DFT results

[SevenNet-l3i5 (machine-learned potential)] ScY₂GaN₄ in Cmmm: heat of formation = -1.22 eV per atom
[WC] 4H-ZnS in P63mc, -0.5% biaxial strain in the (11-20) plane: theoretical bandgap energy = 1.91 eV [measured: unstrained ZnS (4H, P63mc): band gap 3.85 eV]
[AM05] RbLiPtF₆ in P3̄1c (remark: doubtful: it includes the strain energy of another functional's geometry): configurational energy (P312 ordering taken as zero) = -0.016 meV atom⁻¹
[BEEF-vdW] Pt₂Se₃ in R3̄m, biaxially strained by -1% in the (0001) plane: density of electronic states g(E) within roughly 0.2 eV on either side of the Fermi level = 0.253 states/eV per atom, E_strain = 2.144 meV atom⁻¹, average in-plane normal stress (+ tensile, − compressive) = -1.533 GPa
[r2SCAN-L] Pb₇Sn₂ in P3̄1m (remark: doubtful): density of electronic states g(E) within roughly 0.2 eV on either side of the Fermi level = 0.443 states/eV per atom
[r2SCAN] NbRu₂Fe in P4/mmm: C12 = 189.0 GPa, C13 = 152.3 GPa, C33 = 377.4 GPa, C44 = 95.39 GPa, largest local spin magnetic moment μ_spin = 3.451 μB, orbital part of the moment on the most strongly magnetic element = 0.062 μB
[MACE-MPA-0 (machine-learned potential)] Nb₂HfO₆ in C2/c: G_H = 58.78 GPa, isotropic Young's modulus in the Voigt–Reuss–Hill (VRH) scheme = 154.0 GPa, Poisson's ratio from the Hill-averaged bulk and shear moduli = 0.310, polycrystalline longitudinal sound velocity = 5.613 km s⁻¹, polycrystalline shear wave velocity = 2.943 km s⁻¹, elastic Debye temperature θ_D = 422.1 K
[PBEsol] Ca₃HfMn₂O₉ in P3̄m1: largest local spin magnetic moment μ_spin = 2.532 μB